Simulation summary

At the HSE06+D3(BJ)//r2SCAN+rVV10 level, monolayer WS2 with an adsorbed Mo_6 cluster (unreacted with the surface) (remark: the same calculation in r2SCAN+rVV10 missed its lab check; the program warned about an electronic state) shows an energy of the heaped or upright form less the flat-lying form of -1.73 eV.